First-principles data

α-Sn in Fd-3m; DFT-PBEsol; N(E) within ~0.4 eV of EF 0.096 states/eV per atom
Hf15TiZn4Ge4C8 in P3m1; MS-PBEl; N(E) within ~0.4 eV of EF 0.424 states/eV per atom
Eu3Cu2Zn2P4 in P-3m1; hybrid DFT (HSE06); N(E) within ~0.4 eV of EF 0.052 states/eV per atom; spin polarization P close to the Fermi level 88.59 %; largest local magnetic moment (spin contribution) 6.952 Bohr magnetons
Mg2CoAl3 in P63/mmc, neutral Mg on the Co site, 36-atom simulation cell; r²SCAN-L; N(E) within ~0.4 eV of EF 0.419 states/eV per atom